First-principles data

| Crystal | Space group | Case | experiment | Functional | Remark | Result |
|---|---|---|---|---|---|---|
| rhombohedral ScInO3 | No. 148 | - | - | r2SCAN | - | lattice thermal conductivity along the a axis at room temperature from the Boltzmann transport equation with r2SCAN 11.56 W/m·K; r2SCAN lattice thermal conductivity κ_L in the b direction at room temperature from the phonon Boltzmann equation 11.56 W/m·K; κ_ph ∥ c (300 K, BTE, r2SCAN) 11.16 W/m·K; phonon mean free path at which the normalized cumulative κ_L reaches 0.5 (BTE with r2SCAN, T = 300 K) 94.3 nm; average lattice thermal conductivity κ_L at room temperature without isotope scattering (Boltzmann transport equation, r2SCAN) 11.44 W/m·K; Γ_4ph/Γ_total of heat-carrying phonons at room temperature (r2SCAN, BTE) 3.3 % |
| rhombohedral Mg2Hf2ZrH10 | No. 166 | - | - | r2SCAN | - | ρ 6.42 g/cc; E_hull (compound itself excluded from the hull) 21 meV per atom; cohesive energy 3.48 eV atom⁻¹; DOS(E_F) 0.10 per eV per atom |
| tetragonal Nd2PdPtO5 | No. 76 | - | - | r2SCAN | - | Debye-averaged speed of sound 2.88 km s⁻¹; max. P-wave velocity V_P over all directions 5.77 km s⁻¹; min. single-crystal sound speed (all directions) 2.13 km s⁻¹; longitudinal acoustic impedance of the polycrystalline aggregate 46.6 MRayl; Cahill minimum thermal conductivity κ_min at room temperature 0.90 W/m·K |
| Te2SO7 | Pmn21 | - | - | r²SCAN+D4 | - | low-frequency dielectric constant 15 |
| BeZn2SiAs2Se2 | P-4m2 | temperature: 300 | - | Boltzmann equation in PET-MAD, on a structure that the potential relaxed and DFT didn't | - | isotropic average of the lattice thermal conductivity κ_l at room temperature from MLP-based BTE calculations 22.03 W/m·K; κ_L along the highest-κ_L direction (BTE, MLIP, 300 K) 24.60 W/m·K; lattice contribution to the thermal conductivity at room temperature, minimized over direction (Boltzmann equation, ML interatomic potential) 16.88 W/m·K; MLIP-based Boltzmann-transport lattice thermal conductivity anisotropy (highest/lowest direction) at room temperature 1.46; average lattice thermal conductivity without isotope scattering at room temperature from the Boltzmann transport equation with a machine-learned interatomic potential 23.55 W/m·K; mean relative phonon linewidth at room temperature (BTE, machine-learning potential) 0.58 % |
| hexagonal lutetium phosphate | No. 180 | - | - | r2SCAN | - | total magnetic moment per atom 0.0 μ_B/atom |
| Cs4Hg3Cd3Te6S2 | C2 | - | - | r2SCAN | - | mean atomic volume 38 Å³ per atom |
| rhombohedral lithium tantalate | No. 167 | - | LiTaO3 (hexagonal, R3c): formation enthalpy -1419.2 kJ/mol (298 K) | r²SCANh | - | formation enthalpy -2.9 eV atom⁻¹ |
| hexagonal Hf3Ti2TaN6 | No. 194 | - | - | r2SCAN | - | formation enthalpy -1.7 eV atom⁻¹ |
| cubic ScZr3C4 | No. 221 | - | - | r²SCAN, from the Fermi surface | - | mean plasma frequency 4.92 eV |
| cubic AuAl5S8 | No. 216 | - | - | r²SCANh | - | theoretical electronic band gap 2.2 eV |
| orthorhombic HgZn2SbI3 (100) surface | No. 25 | alt. termination | - | r²SCAN+rVV10 | - | surface energy σ 0.2 J m-2 |
| rhombohedral Lu3YO6 | No. 146 | - | - | HSE06 | - | theoretical minimum vertical gap between the valence and conduction bands 5.96 eV; theoretical E_g^SOC 5.93 eV; ρ 8.48 g/cc; E_hull (compound itself excluded from the hull) 49 meV per atom |
| cubic OsSb3 | No. 204 | - | - | PBEsol | - | mean atomic volume 25 Å³ per atom |
| Ca2Co11O22 | P-1 | temperature: 300 | - | r²SCAN+U | without scattering by spins | phonon thermal conductivity κ_ph in the direction where it is highest, from the Boltzmann equation with r2SCAN+U at room temperature 37.23 W/m·K; directionally averaged isotopically pure lattice thermal conductivity κ_lat at room temperature from the Boltzmann transport equation with r²SCAN+U 23.96 W/m·K; κ_L along a at room temperature (BTE, r2SCAN+U) 37.23 W/m·K; b-axis κ_L at room temperature from the phonon BTE with r2SCAN+U 23.57 W/m·K; r²SCAN+U Boltzmann transport lattice thermal conductivity κ_lat along [001] at room temperature 21.12 W/m·K |
| α-gallium germanium telluride | - | - | - | r²SCAN+rVV10 | - | formation enthalpy -0.3 eV atom⁻¹ |
| tetragonal Li2MgGeTe4 | No. 82 | - | - | r²SCAN with the gap of HSE06, with independent particles | - | optical constant k of the film at 248 nm 1.61; film refractive index at 248 nm 3.07 |
| hexagonal cesium dibromochloride | No. 194 | - | - | the Bethe-Salpeter equation (on r²SCAN's bands) | - | BSE-calculated electron–hole binding energy of the lowest-lying spin-singlet exciton 0.759 eV; energy of the lowest singlet exciton relative to the lowest triplet 395.6 meV; lowest bright exciton oscillator strength for optimally polarised light 37.6 per nm³; total oscillator strength f_tot of the first bright exciton 12.53 per nm³; E(first non-dark singlet) − E(S_1) 17 meV; energy offset ΔE of the lowest optically bright exciton from the lowest singlet state 17 meV |
| cubic Ag6O8(SO4) | No. 216 | - | - | r2SCAN | - | total magnetic moment per atom 0.0 μ_B/atom |
| rhombohedral LiAl6Si | No. 166 | - | - | r²SCAN+rVV10 | - | mean atomic volume 22 Å³ per atom |
| trigonal strontium metatantalate | No. 162 | - | - | r²SCANh | - | high-frequency relative permittivity 3.62; min. optical phonon freq. (Γ point) -6 1/cm; highest zone-centre vibrational frequency including the LO shift 780 1/cm |
| LiNbRhTl | F-43m | - | - | r2SCAN | - | total magnetic moment per atom 0.0 μ_B/atom |
| rhombohedral Ir2Pt6BeSi3 | No. 160 | - | - | r2SCAN | - | mean atomic volume 15 Å³ per atom |
| monoclinic Ta10Sb5As2Te | No. 6 | - | - | r²SCAN+rVV10 | - | formation enthalpy -0.3 eV atom⁻¹ |
| hexagonal TiMoC2 | No. 194 | - | - | r2SCAN | - | formation enthalpy -0.6 eV atom⁻¹ |
| Nd2Bi | I4/mmm | (001) surface | - | r²SCAN+rVV10 | - | workfunction 2.6 eV |
| orthorhombic bismuth tungstate | No. 60 | - | Bi2WO6 (Pca21): density 9.5 g/cm³ | r2SCAN | - | ρ 9.19 g/cc; E_hull (compound itself excluded from the hull) 40 meV per atom; cohesive energy 5.09 eV atom⁻¹ |
| tetragonal Ta3Mo4Re2Fe (112) surface | No. 123 | - | - | r2SCAN | - | surface energy σ 3.3 J m-2 |
| ullmannite-type BiIrSe (100) surface | - | - | - | r2SCAN | - | surface energy σ 1.0 J m-2 |
| tetragonal Na3Bi4O4Cl7 | No. 139 | - | - | r²SCAN+rVV10 | - | G-modulus 24 GPa; elastic modulus (E) 61 GPa |
| triclinic RbSbTeSe | No. 1 | - | - | r²SCAN+rVV10 | - | ρ 4.64 g/cc; E_hull (compound itself excluded from the hull) 17 meV per atom; cohesive energy 2.90 eV atom⁻¹ |
| YBO3 | C2/c | temperature: 300, grain: 20 | - | Boltzmann equation in PET-MAD, on a structure that the potential relaxed and DFT didn't | - | off-diagonal share of the lattice thermal conductivity at room temperature in an MLIP-based BTE calculation 6.70 %; fractional four-phonon scattering rate Γ_4/Γ_tot of heat-carrying phonons at room temperature from the Boltzmann transport equation (BTE) using an ML interatomic potential 3.1 %; phonon MFP at 50% of cumulative κ_L at room temperature from the Boltzmann transport equation with an MLIP 51.4 nm; 300 K lattice thermal conductivity (LTC) along a from the Peierls–Boltzmann equation using a machine-learned potential 5.80 W/m·K; bb component of the lattice thermal conductivity tensor at room temperature (BTE with MLIP force constants) 6.10 W/m·K; c-axis κ_lat at room temperature from Boltzmann transport with a machine-learned force field 7.06 W/m·K |